{"compound": "amorphous InGaZnO₄", "system": "Ga atom (bonded to 4 O; 2.38 Å from the defect) at interstitial H (charge -1; as a hydroxyl; nearest metals Ga at 2.4 Å, Zn at 2.7 Å, In at 2.7 Å, Ga at 2.9 Å and Ga at 3.0 Å)", "method": "HSE06 on r2SCAN geometries", "remark": "such values missed their lab check; a learned potential made the glass; metals trap two of the electrons, and in HSE06 such forms are almost never as stable as charge +1; includes a lasting rearrangement of the glass", "⁷¹Ga QCC (C_Q) [MHz]": 20.3}